First-principles data

Co3Cu3Sn2 [Pmm2] by MACE-MPA-0 (machine-learned potential) -> K$_{0}$ 134 GPa
Ir2PtNiSi4 [Pm] by SevenNet-0 (machine-learned potential) -> K$_{0}$ 154 GPa